Calculated properties

| crystal | symmetry | case | method | result |
|---|---|---|---|---|
| ordered InP0.5As0.5 | Pmm2, no. 25 | (001)-plane biaxial strain: +4.5% | GFN1-xTB (tight binding) | E_strain 19.30 meV/atom; average in-plane stress (tensile positive) 2.495 GPa |
| VWS4 | - | two-dimensional (2D) nanosheet, isotropic in-plane strain of +1.5% | PET-OMat-S (machine-learned potential) | E_strain 6.327 meV/atom; average in-plane stress σ2D (+ tensile, − compressive) 2.223 N/m |
| Al4B4N4As3P | P-6m2, no. 187 | (0001)-plane biaxial strain: +3% | r2SCAN+D3(BJ)-ATM | E_strain 45.54 meV/atom; average in-plane stress (tensile positive) 14.53 GPa |
| low quartz (silica) | - | +2.4% equibiaxial strain in (0001), other strain components zero | PW91 | E_strain 3.553 meV/atom; average in-plane stress (tensile positive) 1.703 GPa |